optB88-vdW predicts that BaAlGe (space group P63/mmc) has a D(E) averaged from about 0.4 eV below to about 0.4 eV above E_F of 0.505 states/eV per atom.
r2SCAN+D3(BJ)+SOC predicts that V_Pt^{×} (next to 3 Se and 3 Te) in ordered HfPtSe2.5Te1.5 (space group Pm, monoclinic) (24-atom simulation cell) has a D(E) averaged from about 0.4 eV below to about 0.4 eV above E_F of 0.222 states/eV per atom.
r2SCAN-L gives Ca2ScPd4Ge3 (space group P-4m2, tetragonal) a D(E) averaged from about 0.4 eV below to about 0.4 eV above E_F of 0.577 states/eV per atom.
r2SCAN predicts that a neutral He interstitial in Sc5Al3 (space group P4/mmm) (32-atom cell) has a D(E) averaged from about 0.4 eV below to about 0.4 eV above E_F of 0.820 states/eV per atom.
r2SCAN-L gives V_Os^{×} in ThOsSi3 (space group I4mm, tetragonal) (25-atom simulation cell) a D(E) averaged from about 0.4 eV below to about 0.4 eV above E_F of 0.394 states/eV per atom.
OFR2 gives TiV3O6 (space group R3, rhombohedral) a D(E) averaged from about 0.4 eV below to about 0.4 eV above E_F of 0.498 states/eV per atom, a spin polarization near the Fermi level of 66.33 % and a largest local spin magnetic moment μ_spin of 2.075 μ_B.
HSE06 gives V_Ni^{×} (6-fold site) in CeNiZn (space group P-62m, hexagonal) (27-atom simulation cell) a D(E) averaged from about 0.4 eV below to about 0.4 eV above E_F of 0.775 states/eV per atom.
r2SCAN+SOC predicts that Mg8Ag8Zn15Ga (space group I-4m2, tetragonal) has a D(E) averaged from about 0.4 eV below to about 0.4 eV above E_F of 0.262 states/eV per atom.
SG4 predicts that Sc6OsTe2 (space group P-62m, hexagonal) has a D(E) averaged from about 0.4 eV below to about 0.4 eV above E_F of 0.951 states/eV per atom.
TM predicts that H_i^{×} in ordered Hf2Sn0.5Ge0.5 (space group P4/mcc, tetragonal) (24-atom simulation cell) has a D(E) averaged from about 0.4 eV below to about 0.4 eV above E_F of 0.426 states/eV per atom.
HSE06 gives V_Zr^{×} (4-fold site) in Zr3Ge2 (space group P4/mbm, tetragonal) (30-atom simulation cell) a D(E) averaged from about 0.4 eV below to about 0.4 eV above E_F of 0.523 states/eV per atom.
r2SCAN+D3(BJ)-ATM gives H_i^{×} in ordered Zr0.625Ti0.375N (space group P2/m, monoclinic) (32-atom simulation cell) a D(E) averaged from about 0.4 eV below to about 0.4 eV above E_F of 0.360 states/eV per atom.